Computed values

compound & case & functional & remark & bond dissociation energy at 0 K [eV] \\
\hline
Mn + CO dissociation channel of the isolated Mn(CO) molecule & - & B2GP-PLYP-D3(BJ)//ωB97X-D3(BJ) & not checked against measurements & 0.01 \\
RuCl₂(CO)₂ + CO dissociation channel of the isolated RuCl₂(CO)₃ molecule & - & ωB97M-V//ωB97X-D3(BJ) & not checked against measurements & 1.24 \\
reaction GaCl(NH$_2$)$_2$(g) → GaCl(NH$_2$)(g) + NH$_2$(g) & - & B2GP-PLYP-D3(BJ)//ωB97X-D3(BJ) & not checked against measurements & 3.76 \\
the gas-phase dissociation SiCl2Br2 → SiCl2Br + Br & - & CCSD(T)//ωB97X-D3(BJ) & not checked against measurements & 3.85 \\
reaction CH$_2$FO(g) → HCOF(g) + H(g) & parent molecule: fluoromethoxy radical & CCSD(T)//ωB97X-D3(BJ) & not checked against measurements & 0.36 \\
the gas-phase dissociation GaMeF2 → GaF2 + CH3 & - & CCSD(T)//ωB97X-D3(BJ) & not checked against measurements & 3.37 \\
gas-phase dissociation SnCp(OH) → Sn(OH) + Cp & - & B2GP-PLYP-D3(BJ)//ωB97X-D3(BJ) & not checked against measurements & 2.82 \\
gas-phase dissociation Ti(MeCp)I3 → TiI3 + MeCp & - & r2SCAN-D4//ωB97X-D3(BJ) & not checked against measurements; the double hybrid and the other functionals disagree & 3.29 \\
gas-phase dissociation HfCl4(OMe2) → HfCl4 + Me2O & - & B2GP-PLYP-D3(BJ)//ωB97X-D3(BJ) & not checked against measurements & 0.83 \\
reaction TaF(NH$_2$)(g) → Ta(NH$_2$)(g) + F(g) & - & B2GP-PLYP-D3(BJ)//ωB97X-D3(BJ) & not checked against measurements; a ground state's spin is unsure; spin-contaminated & 6.54 \\
reaction AlFI(g) → AlI(g) + F(g) & - & r2SCAN-D4//ωB97X-D3(BJ) & not checked against measurements & 4.97 \\
gas-phase dissociation AlH(iPr) → Al(iPr) + H & - & PBE0-D3(BJ)//ωB97X-D3(BJ) & not checked against measurements & 2.05 \\
the gas-phase dissociation InH(NMe3) → InH + NMe3 & - & ωB97M-V//ωB97X-D3(BJ) & not checked against measurements & 0.52 \\
the gas-phase dissociation Bi(SH)3 → Bi(SH)2 + SH & - & B2GP-PLYP-D3(BJ)//ωB97X-D3(BJ) & not checked against measurements & 2.31 \\
gas-phase dissociation ZnCl2(SMe2) → ZnCl2 + Me2S & - & PBE0-D3(BJ)//ωB97X-D3(BJ) & not checked against measurements & 0.81 \\
reaction GaCl$_2$(OH$_2$)(g) → GaCl$_2$(g) + H$_2$O(g) & - & r2SCAN-D4//ωB97X-D3(BJ) & not checked against measurements & 0.63 \\